When the gas-phase dissociation ZrCl2(OtBu) → ZrCl2 + OtBu is calculated with r2SCAN-D4//ωB97X-D3(BJ) (remark: not checked against measurements), the D_0 is 5.25 eV.

We ran PBEsol on r2SCAN+rVV10 geometries on a perovskite-type SrTiO$_3$/BaZrO$_3$ superlattice with (001) interfaces (3 and 1 cation planes in turn, stress-free, space group Pc, pseudocubic axes a ≤ b) (remark: this method missed its lab check) and found that its ion-clamped dielectric constant in the a direction is 5.48, its ε$_∞$ along b is 5.48 and its c-axis electronic dielectric constant is 5.74.

We ran rev-vdW-DF2 on the band of the O-H stretch of weakly hydrogen-bonded OH bonded to Si (one mode per cell) at the reacting site after the step O-H* + Si2Cl6 → O-Si(SiCl3)Cl2* + HCl (SiCl3 = trichlorosilyl) on amorphous SiO2 with 4.1 OH per nm² (1.5 nm² cell) (remark: not checked against measurements; one small patch, and a learned potential made the glass; the product may have lower forms) and found that its surface-normal component of the infrared intensity per cell is 26 km/mol.

We ran r2SCAN+rVV10 on the tetragonal (P42/nmc) phase of Hf$_{0.5}$Zr$_{0.5}$O$_2$ doped with Sc on 6.25% of cation sites, with 1.56% of the O sites vacant for charge compensation (0% biaxial strain relative to the polar phase's (001) plane, lowest-energy orientation for this phase, one Hf$_{15}$Zr$_{15}$Sc$_2$O$_{63}$ SQS cell) and found that its effective coordination of Sc atoms is 6.1, its mean bond length around Sc is 2.146 angstrom, its effective coordination of Hf atoms is 6.4, its mean bond length around Hf is 2.128 angstrom, its effective coordination of Zr atoms is 6.5 and its mean bond length around Zr is 2.152 angstrom.

We ran HSE06 hybrid DFT on a N monovacancy ($\mathrm{V_{N}}$) in AlN (aluminum nitride) (charge 0, spin 1/2, about Cs symmetry, nucleus: Al with 3 N at 1.88 to 1.90 Å, with the most spin) and found that its ²⁷Al quadrupolar coupling constant is 8.66 MHz, its η$_Q$ is 0.58, its atomic spin population (Voronoi partitioning) is 0.172 electrons, its PAW-sphere s spin population of the atom is 0.021 electrons, its PAW-sphere p spin population of the atom is 0.035 electrons and its d-orbital spin population in the atom's PAW sphere is 0.008 electrons.

When La incorporated on the Al sublattice ($\mathrm{La_{Al}}$) in alpha-aluminum fluoride is calculated with r2SCAN with HSE06 band edges + a polaron self-interaction correction (remark: such peaks were too low in GaN), the peak photon energy emitted if electron capture by the +1 charge state is radiative is 5.65 eV.

We ran r2SCAN+rVV10 on Gd-substituted wurtzite Al$_{0.75}$Sc$_{0.25}$N (4.17% cation-site substitution) (0 GPa, Al$_{34}$Sc$_{12}$Gd$_2$N$_{48}$ quasirandom supercell, single configuration, one polar domain) (remark: not checked against measurements) and found that its e33 piezoelectric coefficient is 2.19 C/m2, its e31 piezoelectric coefficient is -0.71 C/m2, its e15 piezoelectric coefficient is -0.31 C/m2 and its effective e$_{31}$ of a clamped film is -1.85 C/m2.

We ran HSE06 hybrid DFT on the O self-interstitial ($\mathrm{O_{i}}$) in ZnO (zinc oxide) (charge +1, spin 1/2, about C1 symmetry, nucleus: Zn with 4 O at 1.97 to 1.98 Å, 2.92 Å from the atom with the most spin) and found that its ⁶⁷Zn electric quadrupole coupling e²qQ/h is -2.09 MHz, its η$_Q$ is 0.68, its atomic spin population (Voronoi partitioning) is 0.000 electrons and its d-orbital spin population in the atom's PAW sphere is 0.001 electrons.

When an O atom (bonded to H and C, and to Si of the surface) of intact adsorbed MeOH on unpassivated silicon (100) in the p(2×2) tilted-dimer structure (adsorbed at an areal density of 0.85/nm²) is calculated with HSE06 ΔSCF on r2SCAN+rVV10 geometries, the oxygen 1s ionisation energy referred to the adsorbate-free surface's vacuum level after calibration against a single measured line is 540.04 eV.

When the gas-phase dissociative ionization e⁻ + AsF2Br → AsFBr + F⁺ + 2 e⁻ is calculated with PBE0-D3(BJ)//ωB97X-D3(BJ) (remark: not checked against measurements), the thermochemical onset at 0 K is 21.98 eV.

When the polar Pca2₁ phase of ZrO$_2$ with 12.5 cat.% Sc and compensating vacancies on 3.12% of O sites (zero external stress, one Zr$_{28}$Sc$_4$O$_{62}$ SQS supercell, one domain, index 1 for the long axis and 3 for the polar axis, pointing along P relative to fluorite) is calculated with HSE06 hybrid DFT (remark: not checked against measurements; the polar phase is strongly distorted), the elastic constant C$_{44}$ is 67 GPa, the elastic constant C$_{55}$ is 51 GPa and the elastic constant C$_{66}$ is 83 GPa.

We ran scalar-relativistic PBE0 on an isolated neutral O–Ba atom pair (lowest electronic state obtained, classical binary collision, repulsive part of the potential only, energy in the centre-of-mass frame) (remark: not checked against measurements) and found that its momentum-transfer cross section at 100 eV is 3.09 Å², its momentum-transfer cross section at 300 eV is 1.93 Å², its momentum-transfer cross section at 1000 eV is 0.936 Å² and its momentum-transfer cross section at 3000 eV is 0.430 Å².

We ran r2SCAN meta-GGA on F interstitial in amorphous In-Ga-Zn-O (In:Ga:Zn = 3:1:1) (total charge -1, fluoride configuration, first shell of F: 3 In at 2.16, 2.25 and 2.49 Å) (remark: a learned potential made the glass) and found that its maximum harmonic wavenumber ν̃_max of the defect atoms, host held fixed is 422 cm-1 and its Bader partial charge on that fluorine is -0.81 e.

When the aqueous-phase deprotonation [Co(NH$_3$)(H$_2$O)$_5$]³⁺ → [Co(NH$_3$)(OH)(H$_2$O)$_4$]²⁺ + H⁺ is calculated with r2SCAN-D4/SMD//B3LYP-D4 with no outer waters and a literature proton hydration energy (remark: the same calculation in ωB97M-V/SMD missed its lab check; the method's mean absolute error on like measurements is 4.0 log units), the ionisation constant pKa at 25 °C is -5.6.

When an isolated neutral Li–Pb atom pair (lowest electronic state found, relative to the separated-atom limit) is calculated with scalar-relativistic ωB97M-V (remark: not checked against measurements; lacks spin-orbit coupling, which matters here), the interatomic potential at 2.2 Å is -0.918 eV.

When an O vacancy near the interface of orthorhombic HfO$_2$(100) on amorphous SiO$_2$ (0.7 Å into the orthorhombic HfO2 from interface 1, total charge 0, reaction: among the atoms of the O vacancy + H2, a step that breaks O-Si and forms Hf-O and Hf-H) is calculated with HISS (remark: one path at one site in one model; a more direct path may be much lower; a doubtful saddle; no saddle lies above both ends; not checked against measurements), the E$_{TS}$ − E(site⁰) − E(H$_2$, gas) is -0.21 eV.